Within DFT (r2SCAN), Fe2VAl [Fm-3m] is found to have a ρ of 6.96 g/cm3, an energy relative to the most stable decomposition products of -49 meV/atom and a cohesive energy of 4.66 eV/atom. LuAgCs$_{2}$Br$_{6}$ [Fm$\bar{3}$m, #225] was studied in r²SCAN+rVV10, where its ρ equals 5.04 g/cm3, its energy relative to the most stable decomposition products equals -4 meV/atom and its cohesive energy equals 3.62 eV/atom. AlZrAu$_{2}$ [Fm$\bar{3}$m, #225] was studied in DFT (r2SCAN), where its formation enthalpy equals -0.6 eV/atom. double perovskite LuLiCs$_{2}$Cl$_{6}$ was studied in r²SCAN+rVV10, where its bulk modulus B equals 27 GPa.